First-principles data

formula; symmetry; system; theory; remark; result; expt.
Ag3TaTe4; P-43m, cubic; -; DFT (PBEsol); -; ΔHf -0.16 eV atom⁻¹; -
NaKPdH2; I4mm; -; hybrid DFT (HSE06); -; calculated lowest direct band-gap energy E_dir 1.525 eV; -
Rb2BaSn2Te4; C2/m, monoclinic; -; hybrid DFT (HSE06); -; lowest Γ-point phonon frequency excluding acoustic modes (imaginary reported as negative) 35.97 1/cm; -
HgGe2ZnTe4; C2/m, monoclinic; -; DFT (PBEsol); -; K0 58 GPa; -
SnGe2SiO8; Immm, orthorhombic; -; DFT (PBEsol); -; "polycrystalline shear wave velocity 4.427 km s⁻¹; ΘD (elastic) 687.3 K"; -
YPt2Ga3; P6/mmm, hexagonal; -; DFT (PBEsol); -; "(ρλ)_ab 13.13 10⁻¹⁶ Ω m²; out-of-plane (c-axis) ρλ product 13.83 10⁻¹⁶ Ω m²; isotropic Poisson ratio (VRH) 0.311; speed of sound (longitudinal, polycrystalline) 4.494 km s⁻¹; polycrystalline shear wave velocity 2.352 km s⁻¹; ΘD (elastic) 303.6 K"; -
ScGaAu2O6; P2/m, monoclinic; -; DFT-LDA; -; hole effective mass mh* harmonically averaged over directions 2.285 m_e; -
B5N2As3; R3m, rhombohedral; -; SevenNet-0 (machine-learned potential); doubtful: it relaxed to a cell whose proportions differ from the given one's by over 8%; "elastic stiffness c11 127.5 GPa; elastic stiffness c12 245.0 GPa; elastic stiffness c13 125.9 GPa; elastic stiffness c33 405.7 GPa; elastic stiffness c44 85.15 GPa"; -
ordered InP0.8Sb0.2; I-4, tetragonal; at the lattice parameters of In5As4Sb; hybrid DFT (HSE06); -; calculated band gap Eg 0.57 eV; -
SrRhGa; P4/nmm, tetragonal; under biaxial strain of +1.5% in the (001) plane; DFT (PBEsol); -; atomic volume 23.5 Å³ per atom; -
NaLiBe2P2; P-3m1, trigonal; -; DFT (r2SCAN); -; "lowest Γ-point phonon frequency excluding acoustic modes (imaginary reported as negative) 110.3 1/cm; one-third of the trace of the high-frequency dielectric tensor 7.331; mean long-wavelength refractive index 2.708"; -
Y2RuPdZn; Imm2; on the lattice of Y2RuNiZn; DFT (r2SCAN); -; average DOS within approximately ±0.2 eV of the Fermi level 0.527 states/eV per atom; -
Ti3VCN; Imm2, orthorhombic; -; DFT (r2SCAN); -; atomic volume 12.4 Å³ per atom; -
Ta2CrIr; P4/mmm, tetragonal; -3.6% biaxial (001) strain at constant perpendicular cell length; PBEsol+DMFT; -; "largest persistent d-electron local moment in the paramagnet 0.037 μB; largest instantaneous d-shell moment m_inst 1.716 μB; quasiparticle mass enhancement 1/Z 1.027"; -
TiAuZnAl; Pmmm, orthorhombic; at the lattice parameters of TiAuZnGa; DFT (r2SCAN); -; "average DOS within approximately ±0.2 eV of the Fermi level 0.502 states/eV per atom; ⟨vF⟩ 4.833 10⁵ m/s"; -
Ta2CoRu5; I4/mmm, tetragonal; -; PET-OMat-S (machine-learned potential); -; atomic volume 14.4 Å³ per atom; -
ScPt2Si2; I4/mmm; on the lattice of ScNi2Si2; vdW-DF-C09; -; calculated band gap Eg 0.00 eV; -
CaPt3Al2; P6/mmm, hexagonal; -; DFT (r2SCAN); -; "average DOS within approximately ±0.4 eV of the Fermi level 0.280 states/eV per atom; highest Gamma-point phonon wavenumber of the calculated cell 397.0 1/cm"; -
Al5BN6; P31m, trigonal; +3% [0001] uniaxial strain; DFT (PBEsol); without LO-TO splitting; highest phonon wavenumber at q = 0 (without LO–TO splitting) 785 1/cm; -
NbAuLi; Cmme, orthorhombic; -; DFT (PBEsol); -; lowest Γ-point phonon frequency excluding acoustic modes (imaginary reported as negative) 41.47 1/cm; -
La2Rh4NiPdB2; I4/mmm, tetragonal; -3% [001] uniaxial strain; SCAN+rVV10; -; average DOS within approximately ±0.2 eV of the Fermi level 0.131 states/eV per atom; -
AuAlS2; P2/c, monoclinic; +1.5% [001] uniaxial strain; hybrid DFT (HSE06); -; "lattice constant a 6.954 Å; lattice constant b 3.535 Å; unit cell dimension c 6.243 Å; volumetric mass density 6.295 g/cm³; average distance from each atom to its closest neighbor 2.345 Å; shortest S nearest-neighbour distance 2.334 Å"; -
Cu2GaBS4; I-42m, tetragonal; -; DFT (r2SCAN); -; atomic volume 16.2 Å³ per atom; -
KTlI2; R3m, rhombohedral; +4.5% [11-20] uniaxial strain; SG4; -; εs 10.8; -
KVCl6; R-3; -; BEEF-vdW; without LO-TO splitting; highest phonon wavenumber at q = 0 (without LO–TO splitting) 331 1/cm; -
PtF3; R-3c, rhombohedral; -; rMS-RPBEl; doubtful: it relaxed to a cell whose proportions differ from the given one's by over 8%; average DOS within approximately ±0.2 eV of the Fermi level 0.581 states/eV per atom; -
AuRhS2; R-3m, rhombohedral; -; PBEsol+DMFT; -; "largest persistent d-electron local moment in the paramagnet 0.000 μB; largest instantaneous d-shell moment m_inst 1.163 μB"; -
Pt2B; P63/mmc, hexagonal; under biaxial strain of +2.25% in the (0001) plane; DFT (r2SCAN); -; lowest Γ-point phonon frequency excluding acoustic modes (imaginary reported as negative) 10.18 1/cm; -
ZnS; R3m, rhombohedral; +4.5% biaxial (0001) strain at constant perpendicular cell length; DFT-LDA; -; calculated lowest direct band-gap energy E_dir 1.619 eV; unstrained ZnS (β, F-43m): band gap = 3.6 eV (0 K)
InAlBP3; P3m1, trigonal; -; DFT-LDA; doubtful: the gap is so narrow that the bands may be inverted; hole effective mass mh* harmonically averaged over directions 0.249 m_e; -
Y2SiC2N6; C2/m, monoclinic; -; hybrid DFT (HSE06); -; calculated band gap Eg 3.61 eV; -
V2MoCr; Fm-3m; +0.75% uniaxial strain along [110]; DFT (r2SCAN); -; lowest Γ-point phonon frequency excluding acoustic modes (imaginary reported as negative) 239.9 1/cm; -